Computed values

Crystal  Space group  System  Theory  Result
diamond cubic Si  Fd-3m  Au on Si's site next to interstitial Li, charge -1, spin 1/2, about C1 symmetry, nucleus: Si with 4 Si at 2.35 to 2.37 Å, 5.88 Å from the atom with the most spin  DFT-HSE06  net spin on the atom (in its Voronoi cell) 0.032 electrons; net s spin on the atom (in its PAW sphere) 0.003 electrons; net p spin on the atom (in its PAW sphere) 0.010 electrons; net d spin on the atom (in its PAW sphere) 0.002 electrons
3C-gallium(III) phosphide  -  O_P–V_Ga complex, charge -1, spin 1/2, about C1 symmetry, nucleus: Ga with 4 P at 2.36 to 2.41 Å, 5.58 Å from the atom with the most spin  DD-PBE0 on HSE06 geometries  net spin on the atom (in its Voronoi cell) 0.028 electrons
HfZrO4  Pc  Rh on Hf's site, polar orthorhombic phase, Hf and Zr in alternate (001) planes, charge -2, spin 1/2, about C1 symmetry, nucleus: Zr with 7 O at 1.96 to 2.29 Å, 3.49 Å from the atom with the most spin  r2SCAN on HSE06 geometries  net spin on the atom (in its Voronoi cell) 0.005 electrons
monoclinic zirconium dioxide  P2₁/c  Cl_O–Sc_Zr complex, charge -1, spin 1/2, on the O site with 3 Zr at a mean 2.09 Å, about C1 symmetry, nucleus: Zr with 7 O at 2.03 to 2.30 Å, 4.0 Å from the atom with the most spin  PBEsol on HSE06 geometries  net spin on the atom (in its Voronoi cell) 0.033 electrons